Computed values

1. CdIn2Se3S [P1]: rSCAN (remark: doubtful: it includes the strain energy of another functional's geometry) energy of mixing from CdIn2Se4 and CdIn2S4 in the I-4 structure 1.958 meV/atom